Formula & System & Functional & Ru-Si distance at the transition state (a bond that the reaction forms) [Å] & C-Si distance at the transition state (a bond that the reaction forms) [Å] & Ru-C distance at the transition state (a bond that the reaction breaks) [Å] & Si-Si distance at the transition state (a bond that the reaction breaks) [Å] & Lower bound on the transition state's imaginary frequency [cm-1] \\
\hline
Si(100)-2×1:H, with a single H on every dimer atom & reaction RuCpEt(CO)2 → Ru(C5H5)(CO)2* + Et* (opening one of the surface's Si-Si bonds; RuCpEt(CO)2 = dicarbonyl(cyclopentadienyl)(ethyl)ruthenium), lateral cell area: 1.18 nm² & r²SCAN+rVV10 & 4.14 & 2.01 & 2.65 & 3.04 & 91 \\